TiMoRu3Co3 (space group P-4m2) by SevenNet-0 (machine-learned potential) → volume 13 Å³ per atom